Simulation summary

DD-PBE0 on HSE06 geometries gives the (Li_i + Zn_Si) complex in silicon (Si) (charge 0, spin 1/2, about C1 symmetry, nucleus: Si with 3 Si at 2.33 to 2.37 Å, 1 Zn at 2.45 Å and 1 Li at 2.65 Å, 3.85 Å from the atom with the most spin) (remark: probably depends on the cell's size; the isotropic part lacks core polarization) a ²⁹Si Fermi contact term of -29.1 MHz and a ²⁹Si anisotropic hyperfine parameter b (with A∥ = a + 2b) of -11.4 MHz.
PBEsol on HSE06 geometries predicts that Pd_Si in zinc-blende SiGe (an ordered alloy, charge +1, spin 1/2, about C3v symmetry, nucleus: Si with 4 Ge at 2.39 to 2.41 Å, 6.19 Å from the atom with the most spin, mean of 3 alike) (remark: sensitive to the k-mesh; the isotropic part lacks core polarization) has a ²⁹Si Fermi contact term of -18.7 MHz and a ²⁹Si anisotropic hyperfine parameter b (with A∥ = a + 2b) of -4.12 MHz.
r2SCAN on HSE06 geometries predicts that Ta_Si in 4H-silicon carbide (4H polytype, charge 0, spin 1/2, on the quasi-cubic site of Si, about C1 symmetry, nucleus: Si with 4 C at 1.87 to 1.90 Å, 3.21 Å from the atom with the most spin) (remark: not fully relaxed; the isotropic part lacks core polarization) has a ²⁹Si Fermi contact term of -66.4 MHz and a ²⁹Si anisotropic hyperfine parameter b (with A∥ = a + 2b) of -2.76 MHz.
r2SCAN on HSE06 geometries predicts that the (Si_Al + Mg_Al) complex in aluminum nitride (AlN) (charge +1, spin 1/2, about C1 symmetry, nucleus: Si with 4 N at 1.74 to 1.79 Å, part of the defect, 3.78 Å from the atom with the most spin) (remark: the isotropic part lacks core polarization) has a ²⁹Si Fermi contact term of 1.20 MHz and a ²⁹Si anisotropic hyperfine parameter b (with A∥ = a + 2b) of -0.20 MHz.
PBEsol on HSE06 geometries predicts that the (B_Si + Al_Si) complex in hafnon (hafnium silicate) (charge -1, spin 1/2, about Cs symmetry, nucleus: Si with 4 O at 1.63 to 1.64 Å, 4.15 Å from the atom with the most spin) (remark: the isotropic part lacks core polarization) has a ²⁹Si Fermi contact term of 0.53 MHz and a ²⁹Si anisotropic hyperfine parameter b (with A∥ = a + 2b) of -0.14 MHz.
PBEsol on HSE06 geometries predicts that the (Si_Zr + Ge_Zr) complex in monoclinic zirconia (P2_1/c) (charge -1, spin 1/2, about C1 symmetry, nucleus: Si with 4 O at 1.65 to 1.71 Å, part of the defect, 3.95 Å from the atom with the most spin) (remark: this charge is never the stable one; the isotropic part lacks core polarization) has a ²⁹Si Fermi contact term of -3.59 MHz and a ²⁹Si anisotropic hyperfine parameter b (with A∥ = a + 2b) of 0.23 MHz.
r2SCAN on HSE06 geometries predicts that the (Mg_Si + Ge_Si) complex in α-quartz silica (charge -1, spin 1/2, about C1 symmetry, nucleus: Si with 4 O at 1.61 to 1.63 Å, 3.76 Å from the atom with the most spin) (remark: HSE06, which gave the structure, may spread the hole too far; the isotropic part lacks core polarization) has a ²⁹Si Fermi contact term of 20.5 MHz and a ²⁹Si anisotropic hyperfine parameter b (with A∥ = a + 2b) of -1.33 MHz.
PBEsol on HSE06 geometries predicts that Rh on Si's site in beta-Si3N4 (P63/m) (charge -1, spin 1, about C1 symmetry, nucleus: Si with 4 N at 1.66 to 1.76 Å, 2.91 Å from the atom with the most spin) (remark: the isotropic part lacks core polarization) has a ²⁹Si Fermi contact term of -5.66 MHz and a ²⁹Si anisotropic hyperfine parameter b (with A∥ = a + 2b) of 0.58 MHz.
r2SCAN on HSE06 geometries gives Al on Si's site next to Al on Si's site in Si2N2O (Cmc21) (charge +1, spin 3/2, about C1 symmetry, nucleus: Si with 1 O at 1.61 Å and 3 N at 1.70 to 1.77 Å, 3.51 Å from the atom with the most spin) (remark: the isotropic part lacks core polarization) a ²⁹Si Fermi contact term of 8.12 MHz and a ²⁹Si anisotropic hyperfine parameter b (with A∥ = a + 2b) of -0.14 MHz.
PBEsol on HSE06 geometries gives the (Ta_Hf + Si_Hf) complex in m-hafnium oxide (charge 0, spin 1/2, about C1 symmetry, nucleus: Si with 3 O at 1.67 to 1.70 Å, part of the defect and with the most spin) (remark: the isotropic part lacks core polarization) a ²⁹Si Fermi contact term of -1571 MHz and a ²⁹Si anisotropic hyperfine parameter b (with A∥ = a + 2b) of -52.8 MHz.
r2SCAN on HSE06 geometries predicts that the (N_O + La_Zr) complex in zirconium silicate (ZrSiO4) (I4_1/amd) (charge 0, spin 1, about Cs symmetry, nucleus: Si with 3 O at 1.58 to 1.60 Å and 1 N at 1.79 Å, 1.79 Å from the atom with the most spin) (remark: the ground state is unsure; the isotropic part lacks core polarization) has a ²⁹Si Fermi contact term of 26.7 MHz and a ²⁹Si anisotropic hyperfine parameter b (with A∥ = a + 2b) of -0.14 MHz.
r2SCAN on HSE06 geometries predicts that the (Si_Al + Hf_Al) complex in θ-alumina (charge -1, spin 1/2, on the Al site with 4 O at a mean 1.77 Å and the Al site with 6 O at a mean 1.93 Å, about Cs symmetry, nucleus: Si with 4 O at 1.68 to 2.11 Å, part of the defect, 2.63 Å from the atom with the most spin) (remark: the isotropic part lacks core polarization) has a ²⁹Si Fermi contact term of -34.8 MHz and a ²⁹Si anisotropic hyperfine parameter b (with A∥ = a + 2b) of -1.48 MHz.